First-principles data

## 4H-SiC (P63mc), N on C's site next to a vacancy of C, 4H polytype, charge 0, spin 1/2, on the hexagonal site of C and the quasi-cubic site of C, about Cs symmetry, nucleus: C with 4 Si at 1.87 to 1.90 Å, 1.88 Å from the atom with the most spin, mean of 2 alike
HSE06 results
¹³C hyperfine A-tensor eigenvalue closest to zero: 15.7 MHz
¹³C hyperfine principal value A2 (intermediate in magnitude): 15.9 MHz
principal ¹³C hyperfine coupling constant of largest magnitude: 37.5 MHz
core polarisation term of the ¹³C isotropic HFCC: -7.66 MHz